{"compound": "BaCuK2N6O12", "space_group": "Fmmm", "method": "r²SCANh", "calculated largest energy gap near the Fermi level [eV]": 1.921, "calculated gap between the highest occupied and lowest unoccupied levels [eV]": 1.921, "maximum local spin moment [μ_B]": 0.627}
{"compound": "Ni3Ti5", "space_group": "Im-3m", "method": "r2SCAN meta-GGA", "G_VRH [GPa]": 21.00, "modulus of elasticity (Hill average) [GPa]": 60.19, "elastic modulus C11 [GPa]": 196.7, "elastic modulus C12 [GPa]": 127.0, "elastic modulus C44 [GPa]": 14.76, "isotropic Poisson ratio (VRH)": 0.433}
{"compound": "AgHf2Pd3", "space_group": "P4mm", "method": "PET-OMat-S (machine-learned potential)", "G_VRH [GPa]": 48.17, "modulus of elasticity (Hill average) [GPa]": 129.9, "elastic modulus C11 [GPa]": 177.0, "elastic modulus C12 [GPa]": 148.0, "elastic modulus C13 [GPa]": 101.4, "elastic modulus C33 [GPa]": 227.9}
{"compound": "Ag3Al5", "space_group": "P2/m", "system": "neutral aluminum self-interstitial, 32-atom cell, Ag-rich", "method": "rev-vdW-DF2", "remark": "doubtful: it includes the strain energy of another functional's geometry", "ΔEf [eV]": 2.56}
{"compound": "As2BaLi2", "space_group": "I4/mmm", "system": "(100)-oriented surface, 6.7 Å film", "method": "HSE06 hybrid DFT", "calculated direct gap Eg,dir [eV]": 0.754}
{"compound": "AlNb2V3", "space_group": "R-3m", "system": "substitutional molybdenum impurity at the vanadium site, 1 in 12", "method": "r2SCAN meta-GGA", "unit cell dimension a [angstrom]": 4.920, "unit-cell edge length c [angstrom]": 13.16, "average nearest-neighbor distance at the 6-coordinate dopant site [angstrom]": 2.534, "ΔV_atom/V_atom [%]": 0.729}
{"compound": "C3Hf3N2Nb2", "space_group": "I4/mmm", "system": "(001)-oriented surface, 11.3 Å film", "method": "HSEsol", "work function φ [eV]": 3.60}
{"compound": "CoCu2Se4Sn", "space_group": "I-42m", "system": "substitutional lead impurity at the copper site, 1 in 8", "method": "r2SCAN meta-GGA", "unit cell dimension a [angstrom]": 5.733, "unit-cell edge length c [angstrom]": 11.52, "average nearest-neighbor distance at the 4-coordinate dopant site [angstrom]": 2.847, "ΔV_atom/V_atom [%]": 4.697}
{"compound": "ordered In0.6Al0.4P", "space_group": "C2/m", "system": "(010)-oriented surface, 7.5 Å film", "method": "PET-MAD-S 1.6 (machine-learned potential)", "surface energy per unit area [J m-2]": 0.74}
{"compound": "CoCu4S7SiSn", "space_group": "P1", "method": "MS1", "remark": "not the ground state; doubtful: it includes the strain energy of another functional's geometry", "E_mix (ref. Cu4CoSi2S7 and Cu4CoSn2S7, both C2) [meV atom⁻¹]": 3.647}
{"compound": "WTiSi2C4", "space_group": "P3m1", "system": "(11-20) surface, 7.9 Å film", "method": "N12", "remark": "doubtful: it includes the strain energy of another functional's geometry", "surface energy per unit area [J m-2]": 2.09}
{"compound": "Ge3HfPd3Sc2", "space_group": "Amm2", "method": "HSEsol", "calculated energy band gap [eV]": 0.00}
{"compound": "AgAuBaF12", "space_group": "Pmm2", "method": "vdW-DF-cx", "ΔEf [eV per atom]": -1.58}
{"compound": "BaZn5", "space_group": "Cmcm", "system": "substitutional lanthanum impurity at the barium site, 1 in 4", "method": "BEEF-vdW", "DOS near EF (about ±0.4 eV) [states/eV per atom]": 0.421}
{"compound": "Ag3Au2La3", "space_group": "P-62m", "system": "(10-10)-oriented surface, 12.9 Å film", "method": "r2SCAN meta-GGA", "work function φ [eV]": 2.92}
{"compound": "Cd2Hg4S3Se3", "space_group": "Cm", "method": "r2SCAN meta-GGA", "ΔEf [eV per atom]": -0.39}
{"compound": "Al4LaY5", "space_group": "P4/mmm", "method": "optB88-vdW", "remark": "doubtful: it includes the strain energy of another functional's geometry", "ΔEf [eV per atom]": -0.38}
{"compound": "Ca2PtO4", "space_group": "Pbam", "system": "(100) surface, 14.3 Å film", "method": "vdW-DF-C09", "remark": "doubtful: it includes the strain energy of another functional's geometry", "surface energy per unit area [J m-2]": 2.27}
{"compound": "AlNb6Pt", "space_group": "Pm-3", "system": "neutral antisite platinum on the niobium sublattice, 32-atom cell, from the pure elements", "method": "BLYP", "remark": "doubtful: it includes the strain energy of another functional's geometry", "ΔEf [eV]": -1.16}
{"compound": "NiAu7", "space_group": "Fm-3m", "system": "Pd substituting for Au (next to 10 Au and 2 Ni), 1 in 28", "method": "WC", "remark": "doubtful: it includes the strain energy of another functional's geometry", "energy of substitution [eV]": -0.22}
{"compound": "Cs2CuBrCl6", "space_group": "I4/mmm", "system": "(100) surface, 15.0 Å film", "method": "HSE06 hybrid DFT", "VBM depth below vacuum [eV]": 7.45}
{"compound": "Ba2HIO", "system": "(100)-oriented film, about 12 Å thick (on the ordered crystal's own axes), with Sr for the outermost Ba", "method": "HSE06 hybrid DFT", "calculated direct gap Eg,dir [eV]": 4.245}
{"compound": "CaCo2PSi", "space_group": "I4mm", "system": "neutral vacant silicon site, 25-atom cell", "method": "DFT-LDA", "DOS near EF (about ±0.4 eV) [states/eV per atom]": 0.624}
{"compound": "Cd4ZnSe5", "space_group": "I-4", "method": "PET-OMat-S (machine-learned potential)", "ΔEf [eV per atom]": -0.64}
{"compound": "Hf4RhCu", "space_group": "P4/mmm", "system": "Ag substituting for Cu, 1 in 4", "method": "r2SCAN meta-GGA", "energy of substitution [eV]": 0.25}
{"compound": "CoCuPt2", "space_group": "R3m", "system": "(11-20)-oriented surface, 4.0 Å film", "method": "DFT (PBEsol)", "total magnetic moment per atom [Bohr magnetons per atom]": 0.72}
{"compound": "In3Ga2Te5", "space_group": "C2/m", "system": "Hg substituting for Ga, 1 in 6", "method": "r2SCAN meta-GGA", "energy of substitution [eV]": 0.06}
{"compound": "Sc5S6", "space_group": "C2/m", "method": "DFT (PBEsol)", "ΔEf [eV per atom]": -2.07}
{"compound": "AgBiNi6", "space_group": "P4/mmm", "method": "r²SCAN+rVV10", "DOS near EF (about ±0.4 eV) [states/eV per atom]": 0.918, "DOS spin polarization near EF [%]": -51.58, "maximum local spin moment [μ_B]": 0.436}
{"compound": "Ge3Ir2Ti3", "space_group": "P-62m", "method": "HSE06 hybrid DFT", "remark": "doubtful: the average over energy may be far from the value at the Fermi level itself, and can even change the other way", "DOS near EF (about ±0.4 eV) [states/eV per atom]": 0.480}
{"compound": "A15 Nb3Pt", "system": "substitutional chromium impurity at the platinum site, 1 in 8", "method": "MS-B86bl", "DOS near EF (about ±0.4 eV) [states/eV per atom]": 0.958}
{"compound": "SbSc2Se", "space_group": "Pmmn", "system": "(001)-oriented surface, 20.7 Å film", "method": "DFT (PBEsol)", "work function φ [eV]": 4.51}